DFT results

LaAlWO₆ (P312), (112̄0) surface, film 10.1 angstroms in thickness
functional: DFT-r2SCAN
CBM depth below vacuum: 4.06 eV

CsRbHCl (R3m), (112̄0) surface, film 6.8 angstroms in thickness
functional: DFT-r2SCAN
CBM depth below vacuum: 0.54 eV